DFT results

We ran SevenNet-l3i5 (machine-learned potential) on NbTaK₂O₆ (Fm-3m, cubic) and found that its E_f is -2.55 eV atom⁻¹.